[r2SCAN+rVV10] Al0.38Y0.32Si0.3O1.348N0.201 glass (remark: a learned potential made the glass; this method failed its lab check; its conductivities tend to be low): kAF (T = 300 K) = 0.920 W/(m K), heat diffusivity at 300 K = 0.419 mm²/s
[r2SCAN+rVV10] (Y2O3)0.293(SiO2)0.496(Al2O3)0.211 glass (remark: a learned potential made the glass; this method failed its lab check; its conductivities tend to be low): kAF (T = 300 K) = 0.840 W/(m K), heat diffusivity at 300 K = 0.382 mm²/s